DFT results

Compound & Space group & Functional & net magnetization [Bohr magnetons per atom] \\
\hline
NaRe3O2N4 & C2/c & DFT (r2SCAN) & 0.00 \\